First-principles data

Formula & Space group & System & Method & Remark & ΔEf [eV] \\
\hline
NaLiBe2As2 & P-3m1 & neutral Na vacancy, 54-atom cell, from the pure elements & DFT-PBEsol & doubtful & 2.00 \\
Ni3CuAl2 & Cmmm & neutral Al vacancy, 36-atom cell, from the pure elements & PET-OMat-S (machine-learned potential) & - & 2.63 \\
ZrVNi & Amm2 & neutral Ni vacancy (next to 2 Ni, 4 V and 6 Zr), 36-atom cell, from the pure elements & DFT-HSE06 & doubtful: it includes the strain energy of another functional's geometry & 2.79 \\
Zr4Co7Ge3Si3 & R3m & neutral Si-on-Co antisite (6-fold site), 34-atom cell, from the pure elements & optPBE-vdW & doubtful: it includes the strain energy of another functional's geometry & 3.22 \\
CdZn5S3Se3 & Cm, No. 8 & neutral selenium vacancy (site 2 of 3), 36-atom cell, from the pure elements & DFT-r2SCAN & - & 4.07 \\
Sn2GeSi5 & P3m1 & neutral Si interstitial, 64-atom cell, from the pure elements & AM05 & doubtful: it includes the strain energy of another functional's geometry & 1.90 \\
Pt3Se4 & R-3m, No. 166 & neutral carbon interstitial, 28-atom cell, Se-rich & DFT-HSE06 & doubtful: it includes the strain energy of another functional's geometry & 4.39 \\
Cu3SbSe4 & P-43m, No. 215 & neutral copper vacancy, 32-atom cell, from the pure elements & DFT-r2SCAN & - & 0.64 \\